Computed values

Au at the Cu position (next to 4 Ag, 4 Ni and 4 Sn) in monoclinic Ni3Ag7Cu2Sn4 (Pm) (1 out of 4) was studied in HSE, where its DOS near E_F (about ±0.4 eV) equals 0.313 states/eV per atom. Pd at the Au position (next to 6 Al and 3 Sc) in hexagonal ScAuAl (P-62c) (1 out of 12) was studied in GGA-PBEsol (remark: doubtful: the cells may differ in a second way, such as a distortion that only some of them made, so their differences needn't come from the stated change), where its DOS near E_F (about ±0.4 eV) equals 0.381 states/eV per atom. Within GGA-PBEsol, the (10-11) surface of hexagonal YSi2 (film 10.4 angstroms in thickness) is found to have a DOS near E_F (about ±0.2 eV) of 0.470 states/eV per atom. orthorhombic Cu2HgSiTe2S2 (Fmm2) was studied in r²SCAN, where its ΔH_f equals -0.3 eV/atom. Ta at the Hf position (6-fold site) in monoclinic HfGeSiN4 (Cm) (1 out of 4) was studied in rev-vdW-DF2 (remark: doubtful: it includes the strain energy of another functional's geometry), where its substitution energy equals 1.6 eV. Within r2SCAN+SOC, As at the P position (site 2 of 2) in rhombohedral ZrP (R3m) (1 out of 14) is found to have a substitution energy of 0.7 eV. Within HISS, monoclinic Ir4CuAuZn6 (C2/m) is found to have a theoretical energy gap of 0.0 eV. La at the K position in monoclinic KNbO3 (Pm) (1 out of 6) was studied in HSE, where its theoretical widest band gap in the vicinity of the Fermi level equals 3.100 eV and its theoretical highest occupied to lowest unoccupied eigenvalue gap equals 0.000 eV.